BiInO3 in R32, neutral missing indium atom, 30-atom cell by HSE03 => calculated widest gap near the Fermi level 1.234 eV, calculated gap between filled and empty levels 0.000 eV
NaLiTa2O6 in R3, neutral Na vacancy, 40-atom cell by PBEsol => calculated widest gap near the Fermi level 4.484 eV, calculated gap between filled and empty levels 0.000 eV
MnZnS2 in P3m1, Sn substituting for Mn, 1 in 9 by PBEsol0 (remark: not the ground state) => calculated widest gap near the Fermi level 2.849 eV, calculated gap between filled and empty levels 2.849 eV, net spin moment of the cell 40 μB, largest spin moment on one atom 4.478 μB
GaAl7N8 in Cmmm, Cd substituting for Al (site 1 of 4), 1 in 14 by r²SCAN => calculated widest gap near the Fermi level 3.240 eV, calculated gap between filled and empty levels 0.000 eV
ordered Ba0.5Sr0.5Zr0.5Ti0.5O3 in P4_2/m, substitutional hafnium impurity at the zirconium site, 1 in 4 by B3LYP => calculated widest gap near the Fermi level 4.369 eV, calculated gap between filled and empty levels 4.369 eV
CuAgBr2 in P-4m2, neutral silver on the copper site, 32-atom cell by PBE0 => calculated widest gap near the Fermi level 2.684 eV, calculated gap between filled and empty levels 2.684 eV
Mg2CdZnTe4 in P1 by RPBE => calculated widest gap near the Fermi level 1.452 eV, calculated gap between filled and empty levels 1.452 eV
ordered Sb2S0.5Te2.5 in P1, neutral missing antimony atom (site 2 of 4), 30-atom cell by revPBE+D3(BJ) => calculated widest gap near the Fermi level 0.229 eV, calculated gap between filled and empty levels 0.000 eV